According to r2SCAN meta-GGA, Zr3Pt3Al2 (P63/mcm, No. 193) has a mean atomic volume of 18.0 A^3/atom.
At the r2SCAN meta-GGA level, Ca2ZnBi2 (Pmmn) shows a magnetic moment per atom of 0.00 Bohr magnetons per atom.
At the r2SCAN+rVV10 level, NaNi2AlO6 (P2/m, No. 10) shows an E_f of -1.76 eV per atom.
According to r2SCAN meta-GGA, Mn2Co3Ge (Immm, No. 71) has a maximum local moment m_max of 3.14 Bohr magnetons, a magnetization of 1.52 T, a magnitude of the spin polarisation P at the Fermi energy of 97 % and an energy change from FM to the most stable non-FM ordering of 38 meV per magnetic atom.